Calculated properties

* an N dangling bond (backed by two Si) near the interface of Si3N4 on the polar faces of GaN, 1.8 Å into the amorphous Si3N4 from interface 2, the N face, (000-1), of GaN against Si3N4, total charge 0, reaction: among the atoms of N• + H2, a step that breaks N-H and N-H and forms N-H: r²SCAN (remark: one path at one site in one model; a more direct path may be much lower; more than one step, with one saddle converged; the products have a lower arrangement; not checked against measurements) reverse activation energy 0.12 eV
* Ca-doped, O-deficient tetragonal ZrO₂ (P42/nmc) with Ca on 9.38% of cation sites and compensating vacancies on 4.69% of O sites, stress-free, one quasi-random Zr29Ca3O61 cell: r2SCAN+rVV10 (remark: this method missed its lab check; the polar phase is strongly distorted) relative energy with respect to the ferroelectric Pca2_1 phase -55.8 meV per formula unit